| Compound | Space group | Theory | Calculated band gap [eV] |
|---|---|---|---|
| SnGe2Se3 | P4/mmm, No. 123 | PBE+SOC | 0.00 |